We ran r²SCAN on Na in an interstitial position (Na_{i}) in alpha-quartz silicon dioxide [P3221, No. 154] (remark: a lower state may be missing) and found that its unpaired-electron count n_unp at a net charge of +1 is 0.0 and its unpaired-electron count n_unp at a net charge of 0 is 1.
When the reaction Si3H8* → SiH3SiH2* + SiH3* on Si-terminated TiSi(210) (axes b < c < a) is calculated with optB88-vdW//rev-vdW-DF2 (remark: not checked against measurements; an adsorbate has partly split), the ΔrE for separately adsorbed species is -0.47 eV.
When perovskite CaTiO3 with 2 Ca replaced by La and 2 Ti by Sc in a supercell of 8 formula units (one SQS supercell relaxed to zero stress, P1 symmetry, pseudocubic a ≤ b ≤ c) is calculated with r²SCAN+rVV10 (remark: not checked against measurements; the perovskite cell's tilts and polarity may come from its cation order; functionals disagree on how polar it is; includes local shifts around the defects), the mean polar displacement Δ_Ti along a is 0.030 angstrom, the average b-axis polar displacement of titanium atoms is 0.004 angstrom and the mean Ti polar displacement along the c axis is 0.042 angstrom.
When the reaction Al-O + NH3 → Al-NH2 + H-O of one molecule with one Al-O bond in amorphous-phase HfAl2O5 (3-bond average, typical sites) is calculated with r²SCAN+rVV10 (remark: this method missed its lab check on reaction energies; a learned potential made the glass; the search is unsure in glasses with a metal; at some sites the attacked bond doesn't fully break), the net reaction energy E_rxn (reference: molecule in vacuum and empty glass matrix, negative values favorable) is 1.56 eV.
When the reaction As (adatom) + Si (top layer) → As (top layer) + Si (adatom) (an adatom's exchange into the top layer) on clean Si(001)-2×1, strained by +3.0% in its plane (2.51 nm² cell) is calculated with r²SCAN+rVV10 (remark: a bare dimer is flat rather than buckled in some state; a structure isn't fully relaxed; its electronic state is in doubt; on this stretched face a flat dimer may be lower), the change in activation barrier due to zero-point energy is -0.02 eV and the ZPE(final state) − ZPE(initial state) is 0.00 eV.
When an O atom (bonded to 2 In and 1 Ga; 2.75 Å from the defect) at interstitial H (charge -1; as H on metal; nearest metals Ga at 1.7 Å, Zn at 1.7 Å, Zn at 3.4 Å, In at 3.6 Å and Zn at 3.6 Å) in amorphous InGaZnO4 with a low mass density of 4.75 g cm⁻³ is calculated with LAK on r²SCAN geometries (remark: such values missed their lab check; a learned potential made the glass; usually not the lowest form at this charge), the ¹⁷O QCC (C_Q) is 3.38 MHz.
We ran DD-PBE0 on HSE06 geometries on substitutional Zn on the Ga site (ZnGa) in beta-gallia (charge 0, spin 1/2, on the Ga site with 4 O at a mean 1.84 Å, about Cs symmetry, nucleus: Ga with 6 O at 1.92 to 2.08 Å, 2.05 Å from the atom with the most spin, mean of 2 alike) and found that its ⁶⁹Ga quadrupole coupling constant is 14.5 MHz and its net spin within the atom's Voronoi cell is -0.006 electrons.
When the mean spectrum of 32 random O atoms in amorphous In-Ga-Zn oxide (In:Ga:Zn = 1:3:2) (defect-free, 1 eV broadening, energy scale calibrated to ZnO's measured peak) is calculated with r²SCAN with half a core hole (remark: not checked against measurements; a learned potential made the glass), the σ_peak of the O K-edge absorption (single peak) is 0.98 Mb.
When the gas-phase ion-pair formation e⁻ + AlHEt2 → AlHEt⁺ + C2H5⁻ + e⁻ is calculated with B2GP-PLYP-D3(BJ)//ωB97X-D3(BJ) (remark: not checked against measurements), the thermochemical threshold at 0 K is 9.98 eV.
When AlMe3 adsorbed on TiN(111), with a full layer of O in the places of the next N (adsorbed without dissociation, 1.08/nm²) is calculated with rev-vdW-DF2 (remark: not checked against measurements; an idealized termination; at best metastable, as a reacted form is lower in r2SCAN+rVV10; a bond of the surface opens), the adsorption energy relative to ½ Al2Me6 is -0.46 eV.
When tetrakis(dimethylamido)hafnium adsorbed on a full inhibitor layer of 3-hexyne (bound by hexyne + H* → C6H11*; 2.5 per nm²) on amorphous HfO2 with 6.7 OH per nm² (1.19 nm² cell, gas at 10 Pa) is calculated with transition-state theory on HSE06-D3(BJ)//r²SCAN+rVV10 (remark: not checked against measurements; one patch of a glass that a learned potential made; with estimated vibrations), the log10 θ_mol,eq (fractional, non-reactive) at 250 °C is -8.5.
We ran r²SCAN+rVV10//rev-vdW-DF2 on dissociation of adsorbed P2 into 2 P adatoms on the Si-terminated Mo3Si(110) surface (remark: the same calculation in rev-vdW-DF2 missed its lab check; a bond is so stretched that an adsorbate may be little more than its pieces) and found that its reaction barrier measured from the adsorbed reactant is 0.26 eV.